Calculated properties

When Pb2Pt (space group Fm-3m) is calculated with RPA@r2SCAN, the formation energy per atom is -0.20 eV/atom.